Simulation summary

HSE06 ΔSCF on r2SCAN+rVV10 geometries run on chlorinated monoclinic HfO2(-111), with 2.3 terminal Cl and 6.9 bridging Cl per nm², surface O atom (bonded to 4 Hf; 3.1 Å below the surface's top heavy atom; one of 3 alike) (remark: its lab check passed, but had no case like this) finished: O 1s photoelectron peak position on a vacuum-referenced binding-energy scale calibrated with one experimental line = 537.06 eV, O 1s chemical shift referenced to the substrate's own O 1s line = 0.02 eV
r2SCAN ΔSCF on r2SCAN+rVV10 geometries run on α-cristobalite SiO2(101) with 4.9 single silanols per nm², surface O atom (bonded to H, and to C of the adsorbate; accepting an H bond from O, donating an H bond to O; 1.0 Å above the adsorbate-free surface's top heavy atom) beside reacted C2H2 (turned into C2H3O (with OH from the slab, on Si)), coverage 0.61 per nm² (remark: its lab check passed, but had no case like this; other products may be lower) finished: O 1s binding energy (referenced to the vacuum level of the adsorbate-free surface, calibrated to one measured line) = 538.98 eV, O 1s chemical shift referenced to the substrate's own O 1s line = 1.01 eV, initial-state component of the O 1s binding energy shift with respect to the substrate line = 0.84 eV, relaxation contribution to the O 1s chemical shift with respect to the substrate peak = 0.17 eV
r2SCAN ΔSCF on r2SCAN+rVV10 geometries run on a-Al2O3 functionalized with OH at 7.2 groups/nm², surface O atom (bonded to H and Al, and to Si of the adsorbate; 0.2 Å below the adsorbate-free surface's top heavy atom) beside intact adsorbed SiF2, 0.90 nm⁻² coverage (remark: its lab check passed, but had no case like this; one small patch, and a learned potential made the glass; the surface is metastable, as it has a lower form; a bond of the surface opens) finished: O 1s binding energy (referenced to the vacuum level of the adsorbate-free surface, calibrated to one measured line) = 538.42 eV, O 1s chemical shift referenced to the substrate's own O 1s line = 2.39 eV, initial-state component of the O 1s binding energy shift with respect to the substrate line = 1.63 eV, relaxation contribution to the O 1s chemical shift with respect to the substrate peak = 0.76 eV